First-principles data

| Compound | Space group | Case | Method | Result |
|---|---|---|---|---|
| In4O4SeS | P-6m2 | -0.5% biaxial strain in the (0001) plane | r²SCAN | ΔE vs. the undeformed cell 0.573 meV per atom; mean in-plane stress σ∥ (positive = tensile) -1.052 GPa |
| AlInN2 | P3m1, trigonal | uniaxial strain ε = -3% along [0001] | MACE-MPA-0 (machine-learned potential) | ΔE vs. the undeformed cell 8.950 meV per atom; applied uniaxial stress (σ > 0 for tension) -6.852 GPa |